{"formula": "intermetallic Ti4CoAg", "sg": "P4/mmm", "xc": "DFT (r2SCAN)", "second-largest principal plasma energy ħω_p as a fraction of the largest": 1, "solar absorptance of a flat surface [%]": 40, "luminous transmittance in daylight (200 nm film) [%]": 0.00, "plasmonic quality factor −ε1/ε2 at 555 nm": 0.08, "optical reflectance for 555 nm light [%]": 59, "absolute reflectance anisotropy between polarizations at 555 nm [points]": 3}
{"formula": "PbTaSe2", "sg": "P-6m2", "xc": "DFT (r2SCAN)", "second-largest principal plasma energy ħω_p as a fraction of the largest": 1, "solar absorptance of a flat surface [%]": 54, "luminous transmittance in daylight (200 nm film) [%]": 0.00, "plasmonic quality factor −ε1/ε2 at 555 nm": 0.00, "optical reflectance for 555 nm light [%]": 36, "absolute reflectance anisotropy between polarizations at 555 nm [points]": 11}
{"formula": "Pt3Se4", "sg": "R-3m", "xc": "r2SCAN+D4", "second-largest principal plasma energy ħω_p as a fraction of the largest": 1, "solar absorptance of a flat surface [%]": 42, "absolute reflectance anisotropy between polarizations at 1064 nm [points]": 7}
{"formula": "intermetallic Mg3HfPt4", "sg": "Pmma", "xc": "DFT (r2SCAN)", "second-largest principal plasma energy ħω_p as a fraction of the largest": 0.97, "solar absorptance of a flat surface [%]": 35, "luminous transmittance in daylight (10 nm film) [%]": 24, "plasmonic quality factor −ε1/ε2 at 633 nm": 0.41, "optical reflectance for 633 nm light [%]": 63, "absolute reflectance anisotropy between polarizations at 633 nm [points]": 13}
{"formula": "Bi2O2(BO3)", "sg": "Cmc21", "xc": "DFT (r2SCAN)", "second-largest principal plasma energy ħω_p as a fraction of the largest": 0.67, "solar absorptance of a flat surface [%]": 77, "luminous transmittance in daylight (10 nm film) [%]": 82, "plasmonic quality factor −ε1/ε2 at 633 nm": 0.00, "optical reflectance for 633 nm light [%]": 11, "absolute reflectance anisotropy between polarizations at 633 nm [points]": 6}
{"formula": "intermetallic Sc3AgGa2", "sg": "P-3m1", "xc": "DFT (r2SCAN)", "second-largest principal plasma energy ħω_p as a fraction of the largest": 1, "solar absorptance of a flat surface [%]": 48, "luminous transmittance in daylight (200 nm film) [%]": 0.00, "plasmonic quality factor −ε1/ε2 at 555 nm": 0.00, "optical reflectance for 555 nm light [%]": 49, "absolute reflectance anisotropy between polarizations at 555 nm [points]": 0}
{"formula": "β-manganese monoboride", "xc": "DFT (r2SCAN)", "second-largest principal plasma energy ħω_p as a fraction of the largest": 1, "solar absorptance of a flat surface [%]": 42, "luminous transmittance in daylight (10 nm film) [%]": 19, "plasmonic quality factor −ε1/ε2 at 633 nm": 0.00, "optical reflectance for 633 nm light [%]": 59, "absolute reflectance anisotropy between polarizations at 633 nm [points]": 13}
{"formula": "Hf3N (hafnium nitride)", "sg": "R-3c", "xc": "DFT (r2SCAN)", "second-largest principal plasma energy ħω_p as a fraction of the largest": 0.68, "solar absorptance of a flat surface [%]": 49, "luminous transmittance in daylight (200 nm film) [%]": 0.00, "plasmonic quality factor −ε1/ε2 at 555 nm": 0.00, "optical reflectance for 555 nm light [%]": 47, "absolute reflectance anisotropy between polarizations at 555 nm [points]": 3}
{"formula": "Sr2Rh2Cu15", "sg": "R-3m", "xc": "DFT (r2SCAN)", "second-largest principal plasma energy ħω_p as a fraction of the largest": 0.76, "solar absorptance of a flat surface [%]": 33, "luminous transmittance in daylight (200 nm film) [%]": 0.00, "plasmonic quality factor −ε1/ε2 at 555 nm": 0.51, "optical reflectance for 555 nm light [%]": 63, "absolute reflectance anisotropy between polarizations at 555 nm [points]": 1}
{"formula": "LiLa3Al2", "sg": "P-3m1", "xc": "DFT (r2SCAN)", "second-largest principal plasma energy ħω_p as a fraction of the largest": 1, "solar absorptance of a flat surface [%]": 42, "luminous transmittance in daylight (200 nm film) [%]": 0.00, "plasmonic quality factor −ε1/ε2 at 555 nm": 0.14, "optical reflectance for 555 nm light [%]": 56, "absolute reflectance anisotropy between polarizations at 555 nm [points]": 4}
{"formula": "SrY8Co4", "sg": "I4/m", "xc": "DFT (r2SCAN)", "second-largest principal plasma energy ħω_p as a fraction of the largest": 1, "solar absorptance of a flat surface [%]": 41, "luminous transmittance in daylight (10 nm film) [%]": 24, "plasmonic quality factor −ε1/ε2 at 633 nm": 0.20, "optical reflectance for 633 nm light [%]": 59, "absolute reflectance anisotropy between polarizations at 633 nm [points]": 1}
{"formula": "PtGaGe (platinum gallium germanide)", "sg": "F-43m", "xc": "DFT (r2SCAN)", "second-largest principal plasma energy ħω_p as a fraction of the largest": 1, "solar absorptance of a flat surface [%]": 35, "luminous transmittance in daylight (10 nm film) [%]": 30, "plasmonic quality factor −ε1/ε2 at 633 nm": 0.40, "optical reflectance for 633 nm light [%]": 59, "absolute reflectance anisotropy between polarizations at 633 nm [points]": 0}